First-principles data

Compound; Symmetry; measured; Theory; Result
Au1 Cu1 O4 Rb2; Amm2; -; DFT (PBEsol); "density 5.013 g/cm³; nearest-neighbor distance averaged over all atoms 2.087 angstrom; lattice constant c 11.85 angstrom; mean first-shell distance at the Rb site 3.021 angstrom"
α-PbF2; Pnma; formation enthalpy -666.5 kJ/mol (orthorhombic, 298 K); SevenNet-0 (machine-learned potential); formation energy per atom -2.35 eV per atom